Calculated properties

Compound  Theory  Result
RuZn$_3$/Si(110) stack  r²SCAN  interface energy per unit area 0.48 J m-2
Mo(110) coating on B-type pentoxide-type Nb$_2$O$_5$(110)  r²SCAN+rVV10 with HSE06 band edges  E$_c$ − E$_F$ at the interface 0.40 eV